DFT results

bare θ-TaN(0001), ending in Ta, surface Ta atom (bonded to 3 N, and to 2 O of the adsorbate; level with the adsorbate-free surface's top heavy atom; one of 3 alike) beside reacted RuO4 (split into Ru (on Ta) and 4 × O (on Ta)), adsorbate coverage of 1.12 per nm² by PBEsol ΔSCF on r²SCAN+rVV10 geometries (remark: its lab check passed, but had no case like this; the surface is metastable, as it has a lower form; other products may be lower) → Ta 4f7/2 CLS relative to the substrate component -0.15 eV